| Crystal | Space group | Case | Theory | Remark | top zone-centre optical mode [cm^-1] |
|---|---|---|---|---|---|
| BaNb2O6 | C2/m | -2.4% uniaxial strain along [001] | SevenNet-l3i5 (machine-learned potential) | without LO-TO splitting | 826 |
| lutetium | No. 194 | - | HSE12 | without LO-TO splitting | 124 |
| Ga2AlAs3 | No. 156 | under an applied pressure of 4 GPa | r2SCAN meta-GGA | without LO-TO splitting | 391 |
| CuGa3As2Te2 | No. 115 | +1% equibiaxial strain in (110) | DFT-LDA | without LO-TO splitting | 258 |
| δ-tungsten carbide | - | (11-20) plane strained biaxially by +3%, remaining dimensions unchanged | r2SCAN meta-GGA | without LO-TO splitting | 568 |
| NiRu3Co4 | No. 21 | - | PET-OMat-S (machine-learned potential) | without LO-TO splitting | 245 |
| MgSc2CSb | No. 123 | - | BEEF-vdW | without LO-TO splitting | 577 |
| iron platinum | No. 123 | lattice fixed to that of TaPt | GGA-PBEsol | without LO-TO splitting | 129 |
| MgLaCu2Ge2 | No. 164 | - | SevenNet-l3i5 (machine-learned potential) | without LO-TO splitting | 253 |
| SbS | No. 164 | - | PET-OMat-S+D3(BJ) (machine-learned potential) | without LO-TO splitting | 263 |
| Ba2PbF6 | No. 71 | +0.8% equibiaxial strain in (010) | SevenNet-l3i5+D3(BJ) (machine-learned potential) | without LO-TO splitting | 303 |
| ScLa2Y | No. 119 | - | GGA-PBEsol | without LO-TO splitting | 141 |
| HgZn4STe4 | R3m | -0.5% uniaxial strain along [1-100] | r2SCAN meta-GGA | without LO-TO splitting | 306 |
| Ag4CuGaAs | P4/mmm | - | GGA-PBEsol | without LO-TO splitting | 179 |
| Na2BaSrSb2 | No. 115 | - | GGA-PBEsol | without LO-TO splitting | 160 |
| TiWMo2Si8 | No. 123 | - | HSE06 hybrid DFT | without LO-TO splitting | 442 |
| In3GaP3As | No. 8 | -1.2% equibiaxial strain in (001) | GGA-PBEsol | without LO-TO splitting | 356 |
| NaCdIrH6 | No. 216 | under an applied pressure of 5 GPa | PET-OMat-S (machine-learned potential) | without LO-TO splitting | 2072 |
| Mg2NiPd | No. 225 | - | PET-OMat-S (machine-learned potential) | without LO-TO splitting | 297 |
| Pt3Al | Pm-3m | -0.8% biaxial strain in the (110) plane | MEAM (force field) | without LO-TO splitting | 372 |
| Li2SnI6 | R-3 | - | PET-OMAD-S+D3(BJ) (machine-learned potential) | without LO-TO splitting | 258 |
| Cd2HgZn3Se6 | P3m1 | - | PET-OMat-S (machine-learned potential) | without LO-TO splitting | 218 |
| ordered Hf0.5Zr1.5P | No. 107 | - | r2SCAN meta-GGA | without LO-TO splitting | 338 |
| potassium hexafluoroniobate | No. 225 | - | SevenNet-0 (machine-learned potential) | without LO-TO splitting | 644 |
| ZrNH | F-43m | - | rev-vdW-DF2 | without LO-TO splitting | 1166 |
| MgZr2O5 | No. 63 | - | PET-MAD-S 1.6 (machine-learned potential) | without LO-TO splitting | 733 |
| matlockite-type BaFCl | No. 129 | +2.4% shear deformation between [001] and [110] | PET-MAD-S 1.6 (machine-learned potential) | without LO-TO splitting | 277 |
| N2S3O | No. 9 | under an applied pressure of 8 GPa | rVV10 | without LO-TO splitting | 999 |
| CuIr3 | No. 65 | uniaxial strain ε = -1.2% along [100] | GGA-PBEsol | without LO-TO splitting | 231 |
| hexagonal MnCoGe | P63/mmc | +2.4% biaxial strain in the (10-10) plane, other dimensions held | r2SCAN meta-GGA | without LO-TO splitting | 269 |
| Al3GaPAsSb2 | No. 38 | - | GGA-PBEsol | without LO-TO splitting | 379 |
| CuGa3P2Se2 | No. 115 | - | SG4 | without LO-TO splitting | 365 |